First-principles data

| Compound | Space group | Theory | Result |
|---|---|---|---|
| monoclinic Ba2 In3 Mg1 | Cm | HSE06 | D(E) averaged from about 0.2 eV below to about 0.2 eV above E_F 0.414 states/eV per atom; Hill shear modulus 21.90 GPa; Young's modulus E in the Hill approximation 53.11 GPa; ν (Hill average) 0.213; v_L (polycrystal) 3.342 km/s; polycrystalline transverse sound velocity 2.019 km/s |
| MgZrPtAg | F-43m | r2SCAN | electron-phonon coupling parameter 0.708; electronic mean free path ℓ at 300 K 2.948 nm |